{"formula": "cubic AgSbO₃", "sg": "#227", "case": "ion: Ag, by: vacancy, directions: 1", "xc": "a learned potential (on structures that it relaxed and DFT didn't)", "MLIP migration energy for vacancy-mediated Ag diffusion along the most favorable pathway [eV]": 0.53}